- ordered Mg0.5Zn0.5O [Cm], 3 GPa: PBE+D3(BJ) effective mass of electrons 0.27 mₑ
- MnP-type nickel germanide: LAK density of states within about 0.4 eV of the Fermi energy 0.285 states/eV per atom